Calculated properties

[PBEsol] Sc migration along the Σ5 (310)[001] symmetric tilt grain boundary in fcc Rh (remark: the same calculation in r2SCAN missed its lab check; may depend on the cell's width): scandium interstitial or interstitialcy migration barrier in the [001] direction = 1.25 eV, scandium interstitial or interstitialcy migration barrier in the [1-30] direction = 1.53 eV